First-principles data

Calculations on dipotassium molybdate (K$_2$MoO$_4$) (Pnma, No. 62) with r²SCAN yield a calculated smallest direct gap of 4.95 eV. With r2SCAN+rVV10, we obtain for ZnGa$_2$SiAs$_4$ (P$\bar{4}$2m, No. 111) a calculated smallest direct gap of 0.86 eV. With PET-MAD, harmonic (on a structure that the potential relaxed and DFT didn't), we obtain for Li$_2$Cd$_3$SiAs$_4$ (P$\bar{4}$2m, No. 111) a lowest Γ-point optical phonon frequency from a machine-learned potential (negative if imaginary) of 59 cm-1, a ML-potential frequency of the top Gamma-point phonon excluding the LO shift of 378 cm-1, a phonon ω$_{min}$ over cell-doubling q (ML potential, < 0 if imaginary) of 36 cm-1, a frequency of the most unstable phonon mode with a machine-learned interatomic potential (negative, or 0 if all modes are stable) of 0 cm-1, a highest phonon frequency from a machine-learned interatomic potential of 385 cm-1 and a first moment of the normalised phonon DOS from a machine-learned potential of 188 cm-1. With r²SCAN, we obtain for LiNiH$_3$ (Pm$\bar{3}$m, No. 221) an enthalpy of formation of -0.29 eV per atom.